Al2NbW12 (space group I4/m); PBEsol; shear sound speed (polycrystalline) 2.676 km/s; Debye temperature (elastic) 356.2 K
Ge2SeTe (space group R3m), (11-20) surface, 8.2 Å film; BLYP; electron affinity 3.78 eV
Mn2GeSe4 (space group I-42m), (101) surface, 15.2 Å film; r2SCAN (remark: not the ground state); average nearest-neighbor distance 2.404 angstrom; film thickness t from the outermost nuclear positions 14.39 angstrom; minimum distance between any two atoms 2.306 angstrom
AuSnBi (space group F-43m); r2SCAN-L (remark: doubtful); D(E) averaged from about 0.2 eV below to about 0.2 eV above EF 0.398 states/eV per atom